Within r2SCAN, ZnAuLaSb2 [P3m1] (remark: without LO-TO splitting) is found to have a maximum zone-center phonon frequency (no LO-TO splitting) of 176 cm-1.